DFT results

We ran r²SCAN on BaCu₄O₈Rb₂ in No. 12 and found that its rigidity modulus is 22 GPa and its Young's modulus of elasticity is 57 GPa.